| Crystal | Space group | Case | Method | Remark | Result |
|---|---|---|---|---|---|
| aqueous cleavage of the Si-O bond of Si(OCH3)2(CH2OC(O)(CH2CH2CH3))-OCH3 by acid hydrolysis with H3O⁺ | - | microsolvated by 3 extra waters, 1 mol/L etchant, associative route | r²SCAN-D4/SMD//B3LYP-D4 | this method missed its lab check; probably too high, as the hydronium must stay beside the bond | Gibbs energy of the product complex relative to the separated reactants (25 °C) 13.4 kJ/mol |
| antipolar orthorhombic (Pbca) Hf0.5Zr0.5O2 with Sr on 3.12% of the cation sites and compensating vacancies on 1.56% of the O sites | - | clamped to the polar phase's (111) plane at -1% biaxial strain, in its own lowest orientation, one quasi-random Zr16Hf15SrO63 cell | GGA-PBEsol | not checked against measurements | energy relative to the polar Pca21 film -16.8 meV per formula unit |
| the reaction CH* → C* + H* on Rh(211) precovered with 5.6 C per nm² | - | 1.07 nm² cell | optB88-vdW//rev-vdW-DF2 | not checked against measurements; the layer rearranges into a lower form than its reference; the layer has a lower arrangement that the search missed | reaction energy (each species adsorbed separately) 0.51 eV |
| WSi₂ | I4/mmm | W excess of 0.2 at.% | RPBE + transition-state theory with r²SCAN vibrations | the same calculation in r2SCAN missed its lab check on diffusion in compounds; a lower path may exist; may not be converged with the cell's size | Arrhenius activation energy at 300 °C of the net-transport (not tracer) diffusivity of W (along c) 3.11 eV; log10 of the net-transport (not tracer) diffusivity of W in cm²/s at 100 °C (along c) -45.8; log10 of the net-transport (not tracer) diffusivity of W in cm²/s at 300 °C (along c) -31.1; log10 of the net-transport (not tracer) diffusivity of W in cm²/s at 400 °C (along c) -27.1 |
| a-GaZnO (Ga:Zn = 1:1) | - | 18 O atoms (those within 4 Å of the defect) at an O vacancy holding two H (charge 0; as two H on metals; the missing O was bonded to 2 Ga and 1 Zn; nearest metals Ga at 1.8 Å, Zn at 2.0 Å, Zn at 3.0 Å, Zn at 3.1 Å and Ga at 3.2 Å) | r²SCAN | not checked against measurements; a learned potential made the glass; includes a lasting rearrangement of the glass | mean initial-state O 1s binding-energy shift (relative to the same atoms without the defect) 0.03 eV |
| gaseous W(CO)5(NCMe) | - | name: (acetonitrile)pentacarbonyltungsten | ωB97M-V//ωB97X-D3(BJ) | not checked against measurements; the ion may have a lower form | adiabatic electron affinity (the anion is in loosely held pieces) 0.97 eV |
| Si₂CN₄ | Aea2 | Sn_Si center | HSE | a further charge may be stable | highest stable charge 0.00 e; lowest stable charge -2 e |
| monoclinic HfO₂ | P2₁/c | (Zr_Hf–Ti_Hf) defect complex, charge -2, spin 1, about C1 symmetry, nucleus: Hf with 7 O at 2.05 to 2.25 Å, 4.02 Å from the atom with the most spin | PBEsol on HSE06 geometries | - | net spin on the atom (in its Voronoi cell) 0.008 electrons |
| amorphous In-Ga oxide (In:Ga = 1:5) | - | O atom (bonded to 3 In and 1 Ga; 3.10 Å from the defect) at interstitial H (charge +1; as a hydroxyl; nearest metals Ga at 2.3 Å, In at 2.4 Å, Ga at 2.5 Å, In at 2.7 Å and Ga at 2.8 Å) | HSE06 on r²SCAN geometries | such values missed their lab check; a learned potential made the glass | quadrupole coupling C_Q of ¹⁷O -2.25 MHz |
| Cl dopant at the O site of amorphous Ga-Zn-O with cation ratio Ga:Zn = 5:1 | - | on a threefold O site with Ga neighbors at 1.79, 1.88 and 1.91 Å in the pristine host, Fermi energy at the conduction band edge, with respect to ½Cl₂ and ½O₂ | HISS | a learned potential made the glass; not checked against measurements; one site in one model; the ion has left its site, so it's more like an interstitial near a neutral vacancy | formation energy (charge -1) 1.82 eV |
| GaN | - | (B_Ga–As_N) defect complex, charge +2, C1 symmetry, local vibrational mode: the 3rd highest of 8, mostly of atoms other than the defect's B | PBEsol at r²SCAN's lattice | may lie within the host's longitudinal optical band | harmonic wavenumber 752 cm-1 |
| AlN:Pb (P63mc, [Pb] = 1.3×10²¹ cm⁻³, 2.78% of Al sites) | - | neutral dopants in a periodic supercell, undoped r2SCAN lattice parameters, without SOC | TASK on r²SCAN geometries | not checked against measurements | mean energy of the minority-spin Pb p level in the conduction band (above the valence band edge) 6.50 eV; bottom of the minority-spin Pb p level in the conduction band (above the valence band edge) 6.26 eV; top of the minority-spin Pb p level in the conduction band (above the valence band edge) 6.71 eV; filling of the minority-spin Pb p level in the conduction band 0.0 %; share on Pb of the minority-spin Pb p level in the conduction band 29 % |
| α-cristobalite SiO₂(101) surface with 4.9 single silanol groups/nm² | - | reaction O-H* + AsCl3 → O-AsCl2* + HCl (first ligand exchange), computational cell spanning 1.63 nm^2 | rev-vdW-DF2//r²SCAN+rVV10 | not checked against measurements | adsorption energy before reaction (negative if bound) -0.52 eV; reaction energy (from the separated reactants to the separated products) 0.20 eV; reaction energy (from the separated reactants to the separated products, at the best site found) 0.04 eV; reaction energy (from the separated reactants to the adsorbed products, before desorption) -0.10 eV; desorption energy of the gaseous product 0.30 eV |
| rhombohedral BaTiO3 | R3m | Ca on Ba's site | r²SCAN with HSE06 band edges | the carriers may be the host's own; a charge may not be stable; the host's gap is unsure; the carriers probably lie mostly on the host's atoms | transition level above valence band (+2/0) 0.61 eV; transition level below conduction band (+2/0) 3.35 eV |
| a-InZnO (In:Zn = 5:1) | - | Zn atom (bonded to 5 O; to 4 O without the defect; 2.69 Å from the defect) at an O vacancy with one H 2.8 Å away (charge -1; as H on metal; the missing O was bonded to 2 In and 1 Zn; the metals nearest to the vacant site are In at 1.8 Å, Zn at 1.9 Å, In at 2.5 Å, Zn at 2.7 Å and In at 3.6 Å) | HSE06 on r²SCAN geometries | such values missed their lab check; a learned potential made the glass; it may ionize in a larger cell; metals trap two of the electrons, and in HSE06 such forms are almost never as stable as charge +1 | quadrupole coupling C_Q of ⁶⁷Zn -15.7 MHz |
| amorphous indium gallium zinc oxide with an atomic ratio of In:Ga:Zn = 2:3:1 | - | In atom (neighbours O at 2.10, 2.10, 2.13, 2.21 and 2.33 Å; nearest metal In at 2.99 Å; 1.94 Å from the defect) at an O vacancy with one H 3.0 Å away (charge 0; as H on metal; the missing O was bonded to 2 In, 1 Ga and 1 Zn; the metals nearest to the vacant site are In at 1.9 Å, In at 2.0 Å, In at 2.6 Å, In at 2.9 Å and In at 3.4 Å) | r²SCAN | a learned potential made the glass; the structure isn't a minimum in HSE06; this form is never the stable one in HSE06 | net s spin on the atom (in its PAW sphere) 0.032 electrons; net p spin on the atom (in its PAW sphere) 0.039 electrons; net d spin on the atom (in its PAW sphere) 0.011 electrons |